| formula | symmetry | system | functional | result |
|---|---|---|---|---|
| SrSb2S4 | Cmcm | - | r²SCAN+rVV10 | Sb–S nearest-neighbor distance 2.62 Å; Sr–S nearest-neighbor distance 2.92 Å |
| MgPdAuZn | Pmmm | - | r²SCAN | real part of the relative permittivity at 633 nm -9.4; imaginary relative permittivity (2nk) at 633 nm 9.5 |
| Ba2Al3Si | Pmm2 | - | r²SCAN | real part of the relative permittivity at 633 nm 6.4; imaginary relative permittivity (2nk) at 633 nm 13 |
| Tl6Fe3Br14 | P1 | - | r²SCAN+U+rVV10 | Fe–Br nearest-neighbor distance 2.34 Å; Tl–Br nearest-neighbor distance 3.12 Å |
| NaAcW2O8 | I-4 | - | r²SCAN | electron effective mass m_n* (density of states) 3.5 m_0; electron effective density of states (Nc) at room temperature 1.6e+20 cm^-3; energy of the next conduction band above the lowest one 0.16 eV; hole effective mass m_p* 3.9 m_0; DOS effective mass m*_DOS (holes) 8.7 m_0; valence band effective density of states N_v at room temperature 6.4e+20 cm^-3 |
| La15GdO24 | C2 | - | r²SCAN | magnetic moment on the gadolinium atom 6.87 Bohr magnetons |
| Sc8NiAu2 | C2/m | - | r²SCAN | average net Bader charge per Sc atom 1.26 e; average net Bader charge per Ni atom -3.47 e; average net Bader charge per Au atom -3.32 e |
| C19H11NO2RuS | P-1 | Ru-99 Mossbauer data | r²SCAN+rVV10 | Ru isomer shift relative to Ru metal -0.09 mm/s; Ru quadrupole coupling constant -1.38 mm/s; electric field gradient (EFG) V_zz at ruthenium nuclei -17.8 ×10²¹ V/m²; EFG asymmetry parameter η at the Ru site 0.07 |